We ran r²SCAN with independent particles and HSE06's gap, where absorption reaches 1 per μm on Li7Lu3Cu2As6 [P31m, #157] (gap: HSE06, wavelength: 1064, thickness: 500) (remark: by direct transitions alone, 1.19 eV above the indirect gap) and found that its photon energy at which the absorption coefficient reaches 1 μm⁻¹ is 1.70 eV.

We ran r²SCAN+U on Ca2CoFeO6 [P-1, #2] and found that its ΔHf is -2.05 eV per atom.

We ran r²SCAN on TiAl3-type NbGa3 and found that its theoretical band gap is 0.00 eV.

We ran r²SCAN on Ti2NiP2 [Pnma, #62] and found that its atomic volume is 13.7 A^3/atom.

When Sr2Sc2(B2O5)(BO3)2 [P-1] is calculated with DD-r²SCANH with spin-orbit coupling, the theoretical band gap is 8.29 eV.

When Bi2MnFeO6 [Pc, #7] is calculated with r²SCAN+U, the crystal density is 8.29 g/cm3.

We ran r²SCAN on NpNi2Si2 [I4/mmm, #139] and found that its maximum on-site magnetic moment is 3.53 μB, its μ0M is 0.00 T, its magnitude of the spin polarization at the Fermi level is 0.0 % and its energy gain of the FM state over the most stable alternative spin configuration is -24 meV per magnetic atom.

We ran HSE on SmBi2O4Cl [P4/mmm] (remark: 4f levels left out) and found that its theoretical lowest direct bandgap is 2.68 eV.

We ran r²SCAN+rVV10 on CrCl2·2H2O [C2/m, #12] and found that its maximum on-site magnetic moment is 3.08 μB, its μ0M is 0.00 T and its energy gain of the FM state over the most stable alternative spin configuration is -14 meV per magnetic atom.

When MgNb2N4 [I-4] is calculated with a learned potential, on a structure that the potential relaxed and DFT didn't, the V_MLIP (MLIP-relaxed geometry, not DFT-relaxed) is 15.30 A^3/atom, the energy of formation ΔEf from a machine-learned interatomic potential at the geometry optimized with that potential rather than DFT is -0.711 eV per atom and the energy relative to competing phases from a machine-learning potential, on a geometry optimized with the potential but not with DFT is 335 meV atom⁻¹.

We ran r²SCAN on NaAgTa2O6 [R-3, #148] and found that its theoretical lowest direct bandgap is 3.35 eV.

We ran r²SCAN+U on Na3Ni2CoO6 [C2/m, #12] and found that its ΔHf is -1.38 eV per atom.